DFT results

Formula  Case  Theory  Remark  Result
near-interface oxygen vacancy at Al2O3/4H-SiC(0001)  5.4 Å into the amorphous Al2O3 from interface 1, the Si face, (0001), of 4H-SiC against Al2O3, at a site bonded to 3 Al  r2SCAN meta-GGA  one site in one model; one charge is only metastable; includes a wider rearrangement of the stack; a lower structure may be missing; the same calculation in HSE06 missed its lab check  (+2/0) charge transition level above the VBM of 4H-SiC -0.23 eV
Si on C's site near the interface of SiO2 on the polar faces of 4H-SiC  3.0 Å into the 4H-SiC from interface 2, the C face, (000-1), of 4H-SiC against SiO2, at a site bonded to 4 Si  HSE06 hybrid DFT  one site in one model; this method missed its lab check  (+1/0) charge transition level above the VBM of 4H-SiC 0.33 eV; E_C − ε(+1/0) of 4H-SiC 2.81 eV; trap energy E_T − E_V for the +1/0 transition, with respect to the a-SiO2 valence band 2.72 eV; trap level (+1/0) below E_C of a-SiO2 4.75 eV